Mo2S3Se, isolated sheet, uniaxial Δa/a0 = +0.75%, with a the shortest lattice vector / PET-OMat-S (machine-learned potential) / energy relative to the unstrained cell 0.563 meV/atom / uniaxial stress, positive in tension 0.801 N/m
t-HfO2, +2% (001) biaxial strain / rSCAN / energy relative to the unstrained cell 16.14 meV/atom / mean in-plane stress, positive in tension 11.94 GPa
TaNbO5 (No. 25), [100], [010] shear strain component = +1.2% / MACE-MPA-0 (machine-learned potential) / energy relative to the unstrained cell 0.161 meV/atom / shear stress 0.288 GPa
LaY (No. 187), +3.6% (0001) biaxial strain / PET-OMAD-S (machine-learned potential) / energy relative to the unstrained cell 12.70 meV/atom / mean in-plane stress, positive in tension 1.750 GPa